Crystal, Symmetry, Method, Result, experiment
C₈H₇NO₄, P2₁/c, r2SCAN+rVV10, volume 10 Å³ per atom, -
Tutton salt Tl₂Mg(SO₄)₂·6H₂O, -, r2SCAN shifted to the HSE06 gap, refractive index at long wavelengths 1.62; electronic permittivity 2.63; refractive index at 589 nm 1.64; birefringence at long wavelengths 0.011; birefringence at 589 nm 0.012; Abbe number 49, "refractive index = 1.566 (at 589 nm, least principal value), size of the birefringence = 0.0244 (monoclinic Tutton's salt, single crystal, at 589 nm)"
Ba3 Mo2 N8 Sr3, P2₁2₁2₁, DFT (r2SCAN), volume 20 Å³ per atom, -
Ta5 Zn1, P4/mmm, DFT (r2SCAN), volume 17 Å³ per atom, -